Calculated properties

Within r2SCAN+rVV10 shifted to the HSE06 gap, bismuth(III) iodide (space group P3̄1m) is found to have a photon energy hν at the 1 per micron onset of direct absorption of 2.97 eV, a calculated absorption edge offset above E_g of 0.08 eV, a photon energy hν at the 10 per micron onset of direct absorption of 3.10 eV, a coefficient of direct absorption for 589 nm light of 0.00 per μm and an ideal solar cell efficiency for a 0.5 μm thick absorber with direct absorption only of 5.2 %.
Ga₄Ir₃Ru (space group Pmmm) was studied in r2SCAN, where its D(E_F) equals 0.18 per eV per atom.
Ir₃RuSc₄ (space group I4/mmm) was studied in r2SCAN, where its Im ε_inter at ħω = 0.5 eV equals 41, its Im ε_inter at ħω = 0.75 eV equals 34, its Im ε_inter at ħω = 1 eV equals 47, its Im ε_inter at ħω = 1.25 eV equals 35, its Im ε_inter at ħω = 1.5 eV equals 27 and its Im ε_inter at ħω = 2 eV equals 12.
Within r2SCAN, pseudowollastonite (CaSiO3) (space group C2/c) is found to have a Si 3p PDOS per atom integrated over occupied states of 0.9, a mean energy of the filled silicon 3p states measured from the valence band edge of -3.92 eV, an O 2p PDOS per atom integrated over occupied states of 5.2 and a mean energy of the filled oxygen 2p states measured from the valence band edge of -2.19 eV.
WMnLaRbO₆ (space group P2₁) was studied in r2SCAN+U, where its electron DOS mass m_de equals 3.1 m_0, its CB effective density of states at 300 K equals 1.4e+20 cm⁻³, its energy separation to the next conduction band of the same spin equals 0.08 eV, its effective mass of holes equals 7.4 m_0, its hole density-of-states effective mass equals 11 m_0 and its hole effective density of states (Nv) at 300 K equals 8.8e+20 cm⁻³.
Au₃NbZr₄ (space group P4/mmm) was studied in r2SCAN, where its bare Drude plasma energy equals 3.66 eV, its minimum unscreened plasma energy over polarizations equals 2.69 eV, its energy of the lowest plasmon mode equals 13.60 eV, its negative of the ratio of the real to the imaginary part of the permittivity at 633 nm equals 0.41, its solar absorptivity of the opaque material equals 38 % and its luminous transmittance T_lum for a 10 nm thin film equals 32 %.
Within r2SCAN, CuPd₆Ta (space group P4/mmm) (remark: metallic, and in good metals electrons carry most of the heat) is found to have a Pugh's ductility index (B/G) of 2.82, a longitudinal elastic wave velocity (v_l) of 4.83 km s⁻¹, a shear-wave speed c_s of 2.37 km s⁻¹, an average speed of sound of 2.66 km s⁻¹, a Debye temperature θ_D of 323 K and a κ_ph,min of 0.89 W m⁻¹ K⁻¹.
Within r2SCAN, Nb4VB6 (space group Cmmm) is found to have a Drude plasma energy ħΩ_p of 4.46 eV, a √⟨v_F²⟩ of 5.02 ×10⁵ m/s, an interconnect figure of merit ρλ of 13.2 ×10⁻¹⁶ Ω m², a ħω_p,min of 4.04 eV, a maximum plasma frequency of 4.83 eV and a resistivity scaling figure of merit ρλ for the best axis of 10.9 ×10⁻¹⁶ Ω m².